First-principles data

- AgPdPb8 (C222): DFT (PBEsol) (remark: doubtful: the cell and its end members may not have kept one structure) ΔH$_{mix}$ relative to PdPb$_4$ (Ccce) and AgPb$_4$ (Ccce) -3.966 meV per atom